{"compound": "LiAlTe2 (lithium aluminum ditelluride)", "space_group": "P41212, no. 92", "method": "r2SCAN", "total magnetic moment per atom [μB per atom]": 0.00}
{"compound": "Mg6CoNi2", "space_group": "C222", "method": "PBE", "total magnetic moment per atom [μB per atom]": 0.00}